crystal & theory & result \\
\hline
substitutional Zn at the Al site 4.3 Å below the Al/Rh-terminated RhAl(110) surface & rev-vdW-DF2 & height of Zn above the clean surface's top atoms -4.32 Å; displacement of Zn from the lattice site 0.01 Å; distance from Zn to the nearest Rh 2.58 Å; distance from Zn to the nearest Al 2.97 Å; Bader charge of Zn 0.38 e; largest displacement of a host atom 0.03 Å \\
Zn in place of one W atom 4.6 Å below the W(100) surface & rev-vdW-DF2 & height of Zn above the clean surface's top atoms -4.66 Å; displacement of Zn from the lattice site 0.02 Å; distance from Zn to the nearest W 2.75 Å; Bader charge of Zn -0.03 e; largest displacement of a host atom 0.07 Å \\